At the PBE0-D3(BJ)//ωB97X-D3(BJ) level, the gas-phase ion-pair formation e⁻ + Ru(CO)4(thf) → Ru(CO)4⁻ + THF⁺ + e⁻ (thf: tetrahydrofuran) (remark: not checked against measurements) shows a reaction threshold energy from thermochemistry at 0 K of 7.73 eV.
According to DD-PBE0 on HSE06 geometries, Sn on Si's site next to interstitial F in alpha-quartz SiO2 (P3221) (charge 0, spin 1/2, about C1 symmetry, nucleus: Si with 4 O at 1.59 to 1.68 Å, 1.68 Å from the atom with the most spin) (remark: HSE06, which gave the structure, may spread the hole too far) has a net spin within the atom's Voronoi cell of -0.003 electrons.
At the optB88-vdW//r2SCAN+rVV10 level, the reaction phenol → C6H5O* + H* (by C-H scission, with the H going to the surface's N) on pristine (100) surface of TiN (supercell area of 1.16 nm²) (remark: r2SCAN+rVV10 missed its lab check on barriers) shows an E<sub>TS</sub> − E<sub>IS</sub>, with the adsorbed state as initial state (IS) of 1.39 eV and an apparent activation energy relative to the separated reactants of 0.32 eV.
According to HSE, a Si atom (bonded to 3 Si at 2.35 Å and 1 Ge at 2.38 Å; 8.9 Å into the Si0.75Ge0.25 from the interface) in a stack of SiO2 on Si0.75Ge0.25(001) strained to Si (remark: one small model of the interface; the alloy is an ordered stand-in) has a ground-state IAO charge of Si of 0.02 e.